Calculated properties

Crystal & Space group & Case & Theory & Remark & Electron affinity χ [eV] \\
\hline
lead mercury sulfide (PbHgS$_2$) & R3m, No. 160 & (11-20) slab, 8.2-Å-thick slab & r²SCAN & - & 3.71 \\
ordered Zn$_{0.5}$Hg$_{0.5}$Te (11-20) & R3m, No. 160 & 11.3-Å-thick slab & PBEsol+U & - & 4.33 \\
C1 Ge1 Si1 Sn1 (11-20) & P3m1, No. 156 & 3.8-Å-thick slab & PBE+D3(BJ) & - & 3.99 \\
Br6 Cd1 Ge1 & R3, No. 146 & free-standing 2D crystal, 1L & HSE06@PBE & - & 5.14 \\
N1 Se1 Ta1 (001) & P2$_1$/c, No. 14 & 11.2-Å-thick slab & PBEsol & - & 5.44 \\
ordered Mg$_{0.5}$Zn$_{0.5}$O (100) & Pmn2$_1$, No. 31 & 9.8-Å-thick slab & HSE06@PBE & - & 3.33 \\
Hf2SnS6 & C2/m & sheet, 2 layers & rSCAN & - & 5.60 \\
Ga3P2As & Cm & (010) surface, 5.8 Å film & PBEsol & - & 5.00 \\
ordered In$_{0.5}$Ga$_{0.5}$Se & - & free-standing 2D crystal & PBE & doubtful & 4.57 \\
Sb2S3 & Pnma & sheet, 1 layer & HSE06@PBE & - & 3.95 \\
triarsenic acid (H$_5$As$_3$O$_{10}$) & P-1, No. 2 & free-standing 2D crystal, 2-layer-thick film & HSE06@PBE & - & 3.74 \\
Fe1 S1 Se1 (100) & Pmn2$_1$, No. 31 & 6.9-Å-thick slab & PBE & doubtful & 4.50 \\
sodium bismuth telluride (NaBiTe$_2$) & R-3m, No. 166 & (11-20) slab, 6.8-Å-thick slab & AM05 & - & 4.00 \\
ordered CrCl$_{1.5}$Br$_{1.5}$ & - & free-standing 2D crystal & PBE & doubtful & 4.67 \\
silver scandium sulfide (AgScS$_2$) & R3m, No. 160 & (11-20) slab, 7.5-Å-thick slab & HSE06 & - & 3.50 \\
Cd5S3Se2 & R3m & (11-20) surface, 8.4 Å film & SCAN & - & 4.21 \\
In2Ga3P5 & R3m & (11-20) surface, 7.9 Å film & PBEsol & - & 4.10 \\
GaAl2Sb2As & Imm2 & (100) surface, 10.7 Å film & PBE+D3 & - & 4.03 \\
strontium zirconium titanium oxide (Sr$_2$ZrTiO$_6$) & I4/m, No. 87 & (100) slab, 8.5-Å-thick slab & PBE & - & 3.07 \\
2H-WTe2 & P63/mmc & sheet, 1 layer & rev-vdW-DF2 & - & 3.84 \\
Sn5GeS3Se3 & - & sheet & rev-vdW-DF2 & doubtful & 3.50 \\
GeTe & - & sheet & LAK & - & 3.27 \\
C1 Ge3 (11-20) & P3m1, No. 156 & 7.1-Å-thick slab & r²SCAN & - & 4.38 \\
Ge1 Sb4 Sn1 Te8 & - & free-standing 2D crystal & SCAN & doubtful & 4.27 \\